Simulation summary

| Compound | Theory | Remark | Result |
|---|---|---|---|
| the reaction HN(CH3)2* → CH3NHCH2* + H* on Ru(0001) | harmonic transition-state theory on rev-vdW-DF2 | this method missed its lab check on barriers | base-10 logarithm of the forward reaction rate constant in s⁻¹ at 200 °C 7.2; base-10 logarithm of the forward reaction rate constant in s⁻¹ at 300 °C 8.1; base-10 logarithm of the forward reaction rate constant in s⁻¹ at 400 °C 8.8; log10 kb (s⁻¹ per site, unit coverages) at 300 °C 4.6; log10 of the probability of reaction per surface impingement from the gas at 300 °C 0.0 |
| reaction CH2CH(C)O* + O* → CHCH(C)O* + OH* on the Rh(211) surface | harmonic transition-state theory on optB88-vdW//rev-vdW-DF2 | the same calculation in rev-vdW-DF2 missed its lab check on barriers | log10 of the forward rate constant in site⁻¹ s⁻¹ at 200 °C and unit coverages -2.7; log10 of the forward rate constant in site⁻¹ s⁻¹ at 300 °C and unit coverages 0.1; log10 of the forward rate constant in site⁻¹ s⁻¹ at 400 °C and unit coverages 2.1; log10 kb (s⁻¹ per site, unit coverages) at 300 °C 1.0 |
| the reaction W(CH3)4* → W(CH3)3* + CH3* on Si-terminated tetragonal WSi2(112) | harmonic transition-state theory on optB88-vdW//rev-vdW-DF2 | the same calculation in rev-vdW-DF2 missed its lab check on barriers; no saddle, as the path falls straight to the products | base-10 logarithm of the forward reaction rate constant in s⁻¹ at 200 °C 12.4; base-10 logarithm of the forward reaction rate constant in s⁻¹ at 300 °C 12.5; base-10 logarithm of the forward reaction rate constant in s⁻¹ at 400 °C 12.5; log10 kb (s⁻¹ per site, unit coverages) at 300 °C 0.9 |
| the reaction C2H5* → CH3CH* + H* on Si-terminated Mo3Si(110) | harmonic transition-state theory on rev-vdW-DF2 | this method missed its lab check on barriers | base-10 logarithm of the forward reaction rate constant in s⁻¹ at 200 °C 4.7; base-10 logarithm of the forward reaction rate constant in s⁻¹ at 300 °C 6.1; base-10 logarithm of the forward reaction rate constant in s⁻¹ at 400 °C 7.0; log10 kb (s⁻¹ per site, unit coverages) at 300 °C 11.3 |
| the reaction cyclo[CH2CH2CHCHCH]* → CpH* + H* on Ni/Si-terminated NiSi(010) (axes b < a < c) | harmonic transition-state theory on RPBE//rev-vdW-DF2 | - | base-10 logarithm of the forward reaction rate constant in s⁻¹ at 200 °C 7.9; base-10 logarithm of the forward reaction rate constant in s⁻¹ at 300 °C 8.8; base-10 logarithm of the forward reaction rate constant in s⁻¹ at 400 °C 9.4; log10 kb (s⁻¹ per site, unit coverages) at 300 °C 6.3 |
| the reaction Ti(N(CH3)2)(NH3)* → Ti(N(CH3)2)(NH2)* + H* on N/Ti-terminated TiN(100) | harmonic transition-state theory on optB88-vdW//rev-vdW-DF2 | the same calculation in rev-vdW-DF2 missed its lab check on barriers; the barrier may be too low, as DFT didn't follow the whole path | base-10 logarithm of the forward reaction rate constant in s⁻¹ at 200 °C 10.0; base-10 logarithm of the forward reaction rate constant in s⁻¹ at 300 °C 10.5; base-10 logarithm of the forward reaction rate constant in s⁻¹ at 400 °C 10.9; log10 kb (s⁻¹ per site, unit coverages) at 300 °C 2.2 |
| reaction CNH* → CN* + H* on Si-terminated ZrSi2(021) (axes c < a < b) | harmonic transition-state theory on r2SCAN+rVV10//rev-vdW-DF2 | the same calculation in rev-vdW-DF2 missed its lab check on barriers | base-10 logarithm of the forward reaction rate constant in s⁻¹ at 200 °C 7.6; base-10 logarithm of the forward reaction rate constant in s⁻¹ at 300 °C 8.7; base-10 logarithm of the forward reaction rate constant in s⁻¹ at 400 °C 9.5; log10 kb (s⁻¹ per site, unit coverages) at 300 °C 1.9 |
| CH3CH2CH2CH3* dissociation to CH3CH2CH2CH2* + H* at the (211) surface of iridium | harmonic transition-state theory on optB88-vdW//rev-vdW-DF2 | the same calculation in rev-vdW-DF2 missed its lab check on barriers | base-10 logarithm of the forward reaction rate constant in s⁻¹ at 200 °C 8.5; base-10 logarithm of the forward reaction rate constant in s⁻¹ at 300 °C 9.1; base-10 logarithm of the forward reaction rate constant in s⁻¹ at 400 °C 9.6; log10 kb (s⁻¹ per site, unit coverages) at 300 °C 4.8; log10 of the probability of reaction per surface impingement from the gas at 300 °C -0.2 |